| compound | space group | case | functional | remark | formation energy [eV] |
|---|---|---|---|---|---|
| CaC2 | I4/mmm | neutral Ca monovacancy (V_Ca), calcium-rich environment | r2SCAN meta-GGA | - | 4.33 |
| C14H12InN5O8 | Aea2 | neutral In vacancy, In-rich | r2SCAN+rVV10 | - | 8.52 |
| ScZr6Co2 | Immm | neutral Zr monovacancy (V_Zr), zirconium-rich environment, lattice site 8n at (x, y, z) = (0.31, 0.2, 0) | r2SCAN meta-GGA | ends as Sc on Zr's site beside a vacancy of Sc | 1.02 |
| Ga7AlSb8 | F-43m | neutral Al monovacancy (V_Al), aluminum-rich environment | r2SCAN+rVV10 | - | 2.21 |
| Ho6CoTe2 | P-62m | neutral Co monovacancy (V_Co), cobalt-rich environment | r2SCAN+rVV10 | - | 0.98 |
| δ-Gd2Si2O7 | Pnma | neutral O monovacancy (V_O), Wyckoff 4c, x = 0.08, y = 0.25, z = 0.44, oxygen-rich | r2SCAN meta-GGA | - | 5.93 |
| BaSn2 | P-3m1 | neutral Ba monovacancy (V_Ba), barium-rich environment | r2SCAN meta-GGA | - | 2.79 |
| FeGa5 | I4/mcm | neutral Ga monovacancy (V_Ga), 16l site at (0.15, 0.65, 0.15), under Ga-rich conditions | r2SCAN meta-GGA | - | 0.46 |
| (VO)2(SeO3)3 | P21/c | neutral V vacancy, site 4e at 0.34 0.55 0.65, V-rich | r2SCAN meta-GGA | - | 11.42 |
| CaFe3O(PO4)3 | P2_1/m | neutral Ca monovacancy (V_Ca), calcium-rich environment | r2SCAN+U | - | 11.08 |
| Y3ZnN | Pnma | neutral Zn monovacancy (V_Zn), zinc-rich environment | r2SCAN meta-GGA | - | 2.59 |
| BaMoO3 | P4/mmm | neutral Ba monovacancy (V_Ba), barium-rich environment | r2SCAN+U | Another defect let the crystal relax to a form that is 19 meV per atom lower, so the crystal is unstable at 0 K, and these numbers are for the undistorted form | 6.05 |
| SrBiS2F | P4/nmm | neutral F monovacancy (V_F), fluorine-rich environment | r2SCAN+rVV10 | - | 4.87 |
| CsMn(SCN)3 | P2_1/c | neutral S monovacancy (V_S), 4e site (0.48, 0.62, 0.84), under S-rich conditions | r2SCAN meta-GGA | - | 1.06 |
| HfMn | Fd-3m | neutral Hf monovacancy (V_Hf), hafnium-rich environment | r2SCAN meta-GGA | - | 3.41 |
| AgSbF6 | Ia-3 | neutral Sb vacancy, Sb-rich | r2SCAN meta-GGA | - | 10.84 |
| CuZnTi(PO4)3 | R3c | neutral Cu monovacancy (V_Cu), copper-rich environment | r2SCAN meta-GGA | ends as Zn on Cu's site beside a vacancy of Zn | 4.98 |
| Bi2In4S9 | P2_1/m | neutral In monovacancy (V_In), 2e site (0.14, 0.25, 0.68), under In-rich conditions | r2SCAN+rVV10 | - | 4.23 |
| C54 RuAl2 | - | neutral Ru monovacancy (V_Ru), ruthenium-rich environment | r2SCAN meta-GGA | - | 4.06 |
| Cd4TeSe3 | P-43m | neutral Se monovacancy (V_Se), selenium-rich environment | r2SCAN+rVV10 | - | 3.00 |
| Na6WP4 | P6_3mc | neutral P monovacancy (V_P), Wyckoff 6c, x = 0.19, y = 0.81, z = 0.61, phosphorus-rich | r2SCAN meta-GGA | - | 3.04 |
| GdOBr | P4/nmm | neutral O monovacancy (V_O), oxygen-rich environment | r2SCAN+rVV10 | - | 6.78 |
| Cu3Ga2(SeO3)6 | P21/c | neutral O vacancy, site 4e at 0.02 0.54 0.25, O-rich | r2SCAN meta-GGA | - | 2.26 |
| Mg2Rh5ZnB2 | P4/mbm | neutral Mg monovacancy (V_Mg), magnesium-rich environment | r2SCAN meta-GGA | - | 3.14 |
| MnV2TeO7 | P-1 | neutral Te monovacancy (v_Te), tellurium-rich environment | r2SCAN+U | - | 1.84 |
| Y2AlGe3 | Pnma | neutral Ge vacancy, site 4c at 0.03 0.25 0.68, Ge-rich | r2SCAN meta-GGA | - | 0.61 |
| Sb3O2F5 | P2/c | neutral F monovacancy (V_F), 4g (0.16, 0.23, 0.95), fluorine-rich growth | r2SCAN+rVV10 | - | 4.63 |
| Ti3Al | Pmmn | neutral Al monovacancy (V_Al), aluminum-rich environment | r2SCAN meta-GGA | - | 3.85 |
| schafarzikite-type ZnSb2O4 | - | neutral O monovacancy (V_O), 8g (0.18, 0.68, 0.25), oxygen-rich growth | r2SCAN meta-GGA | - | 3.68 |
| WCoP | Pnma | neutral Co vacancy, Co-rich | r2SCAN meta-GGA | - | 1.05 |
| Sc2Hf3N4 | P-3m1 | neutral N monovacancy (V_N), Wyckoff 2c, x = 0, y = 0, z = 0.3, nitrogen-rich | r2SCAN meta-GGA | - | 4.39 |
| Ni8GeSi7 | P-1 | neutral Ni vacancy, site 2i at 0.03 0.33 0.37, Ni-rich | r2SCAN meta-GGA | - | 1.72 |